DFT results

Calculations on the gas-phase addition Ta((CH3)3CN)(N(CH3)2)3 + H2 → TaH((CH3)3CNH)(N(CH3)2)3 with transition-state theory with Eckart tunneling on ωB97M-V//ωB97X-D3(BJ) (remark: not checked against measurements; may be far slower at low pressure) yield a log10 of the bimolecular rate constant in cm³/(molecule·s) at 100 °C (high-pressure limit) of -27.5, a log10 of the bimolecular rate constant in cm³/(molecule·s) at 200 °C (high-pressure limit) of -24.3, a log10 of the bimolecular rate constant in cm³/(molecule·s) at 300 °C (high-pressure limit) of -22.1 and a log10 of the bimolecular rate constant in cm³/(molecule·s) at 400 °C (high-pressure limit) of -20.6. With RPBE//rev-vdW-DF2, we obtain for the SiCl4 adsorbate on Rh(111) (remark: the same calculation in rev-vdW-DF2 missed its lab check) an adsorption energy E_ads (negative = bound) of 0.54 eV and a formation energy relative to HCl(g), SiH4(g) and H2(g) of -2.21 eV. Calculations on a 5-atom Ti cluster on bare GaN(10-10) (lowest form found, unreacted with the surface) with PBEsol (remark: the same calculation in r2SCAN+rVV10 missed its lab check; rests on an intact structure that is metastable against reacting with the surface; the flat form isn't level) yield a cluster binding energy per atom vs. separated adatoms on the surface (positive = bound) of 0.08 eV, a detachment energy of one atom to an isolated adatom of -0.17 eV, a ΔE per atom relative to bulk metal of 0.78 eV and an average energy per atom needed to remove all atoms of the cluster from the surface to vacuum as free atoms of 5.05 eV. With RPBE//rev-vdW-DF2, we obtain for *COOH → *CO2 + *H on t-WSi2(112) (tetragonal phase, Si-terminated) a forward activation barrier from the adsorbed reactant of 0.15 eV. With PBE0-D3(BJ)//ωB97X-D3(BJ), we obtain for the gas-phase EI fragmentation HfCl2(OH)2 + e⁻ → [HfCl(OH)2]⁺ + Cl + 2e⁻ (remark: not checked against measurements) a thermodynamic threshold energy at 0 K of 12.14 eV. Calculations on the gas-phase reaction BiEt3 + H2O → BiEt2(OH) + C2H6 with r²SCAN-D4//PBE0-D3(BJ) (remark: not checked against measurements; the barrier from the reactants' complex may be much higher) yield an enthalpy of activation, ΔH‡, at T = 298 K for a single step, with separated reactants as the zero of enthalpy of 135.3 kJ mol⁻¹. With transition-state theory on r²SCAN+rVV10, we obtain for the reaction [C4H10N]* + HfCp(NMe2)3 → NMe2* + [C4H10N]Hf(C5H5)(NMe2)2 (HfCp(NMe2)3 = (cyclopentadienyl)tris(dimethylamido)hafnium) at a full inhibitor layer of butylamine (bound by BuNH2 → C4H10N* + ½ H2; 6.1 per nm²), less one molecule per cell, on clean Cu(111) (1.48 nm² cell, gas at 10 Pa) (remark: not checked against measurements; a higher saddle may lie on the way; an inhibitor lifts off the surface, over an unknown barrier; from a constrained structure, not a true saddle; includes a rearrangement of the surface; the top may be a constrained point on the way into the layer; with estimated vibrations) a log₁₀ of the Arrhenius prefactor for the surface reaction starting from the adsorbed state, in s⁻¹, at 250 °C of 12.7 and a log10 k_fwd (k_fwd in s⁻¹, adsorbed reactant) at 250 °C of -11.2. With r2SCAN, we obtain for Ti at the Σ5 (210)[001] symmetric tilt grain boundary in fcc Ir (substituting for Ir 3.7 Å from the boundary plane, one solute atom per 0.83 nm²) (remark: this method missed its lab check) a segregation energy ΔE_seg from a bulk Ir substitutional site (negative if bound) of 0.09 eV. Calculations on the reaction N-H* + Ru(PhEt)(Et-chd) → N-Ru(Et-chd)(PhEt·H)* (Ru(PhEt)(Et-chd) = (1-ethyl-1,4-cyclohexadiene)(ethylbenzene)ruthenium) at a full inhibitor layer of acetic acid (bound by AcOH + NH2* → C2H3O2* + NH3; 4.3 per nm²), less one molecule per cell, on amorphous Si3N4 with 4.3 NH2 and 4.3 NH per nm² (1.16 nm² cell) with optB88-vdW//r²SCAN+rVV10 (remark: not checked against measurements; a spectator ligand has slipped on or left its metal; an unconfirmed saddle; crowded by its periodic images; its edge-sharing tetrahedra may be unusually reactive; one patch of a glass that a learned potential made; the slab has a lower form) yield a transition-state energy relative to the adsorbed state of 2.63 eV. With scalar-relativistic Hartree-Fock, we obtain for an isolated system of one neutral cadmium atom and one neutral platinum atom (lowest electronic state found, relative to the separate atoms) (remark: not checked against measurements; lacks spin-orbit coupling, which matters here) an interaction energy at a separation of 1.8 Å of 10.06 eV, an interaction energy at a separation of 2 Å of 3.938 eV, an interaction energy at a separation of 2.2 Å of 1.180 eV and an interaction energy at a separation of 2.4 Å of 0.036 eV. Calculations on MoOCl4(ads) on H-precovered Mo(321) with an H areal density of 10.8 × 10^14 cm⁻² (1.11 nm² cell) with r²SCAN+rVV10//rev-vdW-DF2 (remark: the same calculation in rev-vdW-DF2 missed its lab check on clean surfaces; it may split as it lands) yield an adsorption energy E_ads (negative = bound) of -5.81 eV and a shift in adsorption energy vs. the clean surface (positive if weaker) of 1.79 eV. Calculations on a substrate-free TiO2 film (tetragonal rutile, P42/mnm) with (100) orientation and 8 layers of cations (bare) with one-shot HSE06 on r²SCAN+rVV10 orbitals and geometries (remark: not checked against measurements) yield a surface formation energy (mean of both faces) of 0.76 J/m2. With r²SCAN + Landauer transport, we obtain for RuAl (CsCl structure) Σ3 (112)[1-10] STGB containing Zn substituted for Ru (1.15 solute atoms per nm²) (remark: this method missed its lab check on pure metals' clean boundaries; may not be converged) a solute contribution to the specific grain boundary resistance of 0.176 fΩ m², an area-normalized resistance of 0.831 fΩ m², a mean electron reflection probability of 53.1 % and a ballistic Landauer conductance per unit area of 0.6390 ×10¹⁵ S/m². With ωB97X-D3(BJ), we obtain for gaseous MoCpF (name: (cyclopentadienyl)fluoromolybdenum) a shortest distance from the central molybdenum atom to a ligand carbon atom of 2.170 Å, a maximum centre-to-ligand Mo–C distance of 2.311 Å, a Mo–F distance of 1.895 Å and an angle subtended at Mo by the cyclopentadienyl ring centre and the F atom of 174 degrees. With transition-state theory on optB88-vdW//r²SCAN+rVV10, we obtain for bis(ethylbenzene)molybdenum adsorbed on a full inhibitor layer of bis(dimethylamino)dimethylsilane (bound by SiMe2(NMe2)2 + H* → SiC4H12N* + C2H7N; 2.1 per nm²), less one molecule per cell, on amorphous SiO2 surface with an OH density of 4.1 nm⁻² (1.45 nm² cell) (remark: not checked against measurements; one patch of a glass that a learned potential made; the reference layer relaxed to a lower form; the slab has a lower form; with estimated vibrations) an Arrhenius desorption activation energy of the intact molecule at 250 °C of 1.15 eV, a common logarithm of k_des in s⁻¹ for the molecularly adsorbed species leaving intact at 150 °C of 4.7, a common logarithm of k_des in s⁻¹ for the molecularly adsorbed species leaving intact at 250 °C of 7.3 and a common logarithm of k_des in s⁻¹ for the molecularly adsorbed species leaving intact at 350 °C of 9.1. Calculations on gaseous Ru(CO)3(py)⁺ (doublet, cation of: tricarbonyl(pyridine)ruthenium) with ωB97X-D3(BJ) yield a shortest distance from the central ruthenium atom to a ligand carbon atom of 1.926 Å, a maximum centre-to-ligand Ru–C distance of 1.991 Å, a Ru–N distance of 2.129 Å, a minimum C-Ru-C angle of 91 degrees, a maximum C-Ru-C angle of 178 degrees and a smallest carbon–ruthenium–nitrogen angle of 89 degrees.